A surface Ta atom (bonded to 5 N, and to Cl and Mo of the adsorbate; 0.4 Å below the adsorbate-free surface's top heavy atom) beside intact adsorbed MoOCl4 on clean (100) facet of the cubic polymorph of TaN (distorted structure) (adsorbed at a surface density of 0.65 × 10¹⁴ per cm²) was studied in r²SCAN ΔSCF on r²SCAN+rVV10 geometries (remark: its lab check passed, but had no case like this; the thin slab distorts; the surface is metastable, as it has a lower form; partly dissociated, with a bond stretched by over 18%; the slab is probably too thin, so it may be 0.4 eV off; its calibration, in a metal, may not carry over; at best metastable, as a reacted form is lower), where its core-level Ta 4f7/2 binding energy (from the Fermi level, calibrated to one measured line) equals 24.16 eV. Within r²SCAN ΔSCF on r²SCAN+rVV10 geometries, a surface Ta atom (bonded to 10 Ta, and to 2 C and 2 O of the adsorbate; level with the adsorbate-free surface's top heavy atom) beside the adsorbed product of the step Mo(CO)6 → Mo(CO)5* + CO* on bare Ta(110) surface (adsorbed at a surface density of 0.81 × 10¹⁴ per cm²) (remark: its lab check passed, but had no case like this; the product may have lower forms) is found to have a core-level Ta 4f7/2 binding energy (from the Fermi level, calibrated to one measured line) of 22.39 eV, a core-level Ta 4f7/2 binding-energy shift (relative to the substrate's own line) of 0.82 eV, an initial-state part of the Ta 4f7/2 shift (relative to the substrate's own line) of 0.76 eV and a final-state (screening) part of the Ta 4f7/2 shift (relative to the substrate's own line) of 0.06 eV.